Simulation summary

compound & system & functional & remark & result \\
\hline
amorphous indium gallium zinc oxide with an atomic ratio of In:Ga:Zn = 3:1:1 & In atom (bonded to 5 O; 3.74 Å from the defect) at an O vacancy holding two H (charge +2; as one H on metal and a hydroxyl; the missing O was bonded to 3 In and 1 Zn; nearest metals In at 2.1 Å, In at 2.2 Å, Zn at 2.7 Å, In at 2.7 Å and Zn at 2.9 Å) & DFT (r2SCAN) & such values missed their lab check, which had only other elements; a learned potential made the glass & C_Q (e²qQ/h) of ¹¹⁵In -225 MHz; quadrupolar asymmetry 0.64 \\
indium gallium oxide (amorphous, 3 In per 1 Ga) & In atom (bonded to 5 O; to 6 O without the defect; 2.68 Å from the defect) at an O vacancy (charge 0; the missing O was bonded to 3 In and 1 Ga; nearest metals Ga at 1.6 Å, In at 2.0 Å, In at 2.3 Å, In at 2.7 Å and Ga at 3.4 Å) & HSE06 on r2SCAN geometries & such values missed their lab check, which had only other elements; a learned potential made the glass; it may ionize in a larger cell & C_Q (e²qQ/h) of ¹¹⁵In -205 MHz \\